| formula | case | method | remark | result |
|---|---|---|---|---|
| bilayer of a-HfO2 on top of a-InGaZnO4 | O atom (bonded to 1 H at 0.98 Å, 1 Ga at 1.96 Å, 1 Zn at 1.97 Å and 1 In at 2.26 Å; bonded to the added H; 4.9 Å into the amorphous InGaZnO4 from the interface) at an O vacancy with added 2 H (charge +4; 5.5 Å into the amorphous InGaZnO4 from the interface) in a stack | PBEsol ΔSCF on HSE06 geometries | atoms' shifts narrowly missed their lab check; one small model of the interface; includes a wider rearrangement of the stack; atoms move off their sites; the passivant doesn't stay bonded at the defect | ΔBE (O 1s, same atom, with defect minus without) 1.93 eV; contribution of initial-state effects to the oxygen 1s XPS shift compared with the same atom without the defect 1.31 eV; core-hole screening contribution to the O 1s shift with respect to the same atom in the absence of the defect 0.62 eV |
| clean Ge(001)-2×1 with −3.0% in-plane biaxial strain | neutral Te atom on Ge's site, in-plane supercell area 1.20 nm² | rev-vdW-DF2//r2SCAN+rVV10 | r2SCAN+rVV10 missed its lab check; its electronic state is in doubt; may include the trapping of the dopant's carrier | segregation energy to the 3rd atomic layer from the 9th, between the dimer rows (negative = energetically favored) -0.77 eV |